First-principles data

* SrSnO2(100) surface (Pmmn, #59), atoms: as cut: HSE06, as a correction to r²SCAN+rVV10 ionisation potential at the HSE06 level 4.86 eV, HSE06 electron affinity 3.06 eV
* ordered GaSb0.75As0.25(110) surface (P-43m, #215): HSE06, as a correction to r²SCAN+rVV10 ionisation potential at the HSE06 level 4.82 eV, hybrid-functional (HSE06) electron affinity at the most stable facet 4.30 eV
* chalcopyrite copper aluminum diselenide(110) surface: HSE06, as a correction to r²SCAN+rVV10 ionisation potential at the HSE06 level 5.97 eV, hybrid-functional (HSE06) electron affinity at the most stable facet 3.63 eV
* stannite Cu2ZnSiTe4 (I-42m), (001) surface: HSE06, as a correction to r²SCAN+rVV10 (remark: edges about 0.3 eV deeper on a face of like energy) ionisation potential at the HSE06 level 4.77 eV, hybrid-functional (HSE06) electron affinity at the most stable facet 3.74 eV
* Ba4In6O13(100) surface (Iba2, #45): HSE06, as a correction to r²SCAN+rVV10 ionisation potential at the HSE06 level 5.95 eV, hybrid-functional (HSE06) electron affinity at the most stable facet 4.32 eV
* MgZn2Te3 (Cc), (010) surface: HSE06, as a correction to r²SCAN+rVV10 ionisation potential at the HSE06 level 5.89 eV, HSE06 electron affinity 3.30 eV
* LiSi2N3 (Cmc21), (110) surface: HSE06, as a correction to r²SCAN+rVV10 ionisation potential at the HSE06 level 6.31 eV, hybrid-functional (HSE06) electron affinity at the most stable facet -0.19 eV
* CoNb2O6 (P42/mnm), (110) surface: HSE06, as a correction to r²SCAN+rVV10 (remark: about 0.5 eV less on a face of like energy; the crystal distorts in a learned potential) ionisation potential at the HSE06 level 7.85 eV, hybrid-functional (HSE06) electron affinity at the most stable facet 4.79 eV
* ilmenite-type cadmium metastannate(11-20) surface: HSE06, as a correction to r²SCAN+rVV10 ionisation potential at the HSE06 level 8.12 eV, HSE06 electron affinity 5.29 eV
* Ga2GeSe(110) surface (I-42d, #122): HSE06, as a correction to r²SCAN+rVV10 ionisation potential at the HSE06 level 5.24 eV, hybrid-functional (HSE06) electron affinity at the most stable facet 3.97 eV
* ordered Hg0.5Cd0.5O(11-1) surface (C2/m, #12): HSE06, as a correction to r²SCAN+rVV10 ionisation potential at the HSE06 level 5.97 eV, hybrid-functional (HSE06) electron affinity at the most stable facet 3.91 eV
* Cu3NbTe2Se2(110) surface (Cmm2, #35): HSE06, as a correction to r²SCAN+rVV10 ionisation potential at the HSE06 level 4.71 eV, hybrid-functional (HSE06) electron affinity at the most stable facet 3.16 eV
* ZnIn2GeN4 (Pc), (010) surface: HSE06, as a correction to r²SCAN+rVV10 ionisation potential at the HSE06 level 5.83 eV, hybrid-functional (HSE06) electron affinity at the most stable facet 4.04 eV
* ZnGa2GeN4 (Pmn21), (110) surface, against: water: HSE06, as a correction to r²SCAN+rVV10 ionisation potential at the HSE06 level 6.48 eV, HSE06 electron affinity 3.25 eV
* zinc-blende gallium nitride(110) surface: HSE06, as a correction to r²SCAN+rVV10 ionisation potential at the HSE06 level 6.51 eV, hybrid-functional (HSE06) electron affinity at the most stable facet 3.46 eV; vs measured: GaN (P63mc): ionisation energy 7.5 eV (p-type; sum of electron affinity and band gap), electron affinity 4 eV
* Tl2SnCl4F2(101) surface (I4/mmm, #139): HSE06, as a correction to r²SCAN+rVV10 ionisation potential at the HSE06 level 8.21 eV, hybrid-functional (HSE06) electron affinity at the most stable facet 3.55 eV